H-capped Si(111) (one H per first-layer Si) functionalized with 7.8 Br per nm² by displacement of H, recoil ejection of Br from the surface, outermost Br coordinated to 1 Si of the surface, kicked straight out along the normal, lateral cell area 1.15 nm², 0 K by r²SCAN molecular dynamics (remark: not checked against measurements) → est. post-escape outward K.E. of Br (recoil energy 4.803 eV) 0.23 eV, est. post-escape outward K.E. of Br (recoil energy 5.105 eV) 0.58 eV